A (12-32)-oriented surface of (CS2)(S12) (space group R-3m) was studied in r2SCAN+rVV10, where its E_surf equals 0.15 J/m2.

The (110) surface of FeHfTe (space group F-43m) (no spin) was studied in r2SCAN, where its E_surf equals 1.62 J/m2.

Mg8AlSi7As16 (1 0 1) (space group P-4) was studied in r2SCAN, where its E_surf equals 0.79 J/m2.

Tc3Co (0 0 1) (space group Pmmn) was studied in r2SCAN, where its E_surf equals 2.74 J/m2.

Within r2SCAN, the (110) surface of LiMg4RhF12 (space group I41md) is found to have an E_surf of 0.91 J/m2.

Within r2SCAN, the (11-2) surface of La2CrRuO6 (space group P21/c) is found to have an E_surf of 1.37 J/m2.

Within r2SCAN, Nb3CN4 (0 0 1) (space group P42/n) is found to have an E_surf of 0.15 J/m2.

Within r2SCAN+D4, the (0001) surface of Te (space group R-3m) (remark: perhaps lowered by a distortion) is found to have an E_surf of 0.36 J/m2.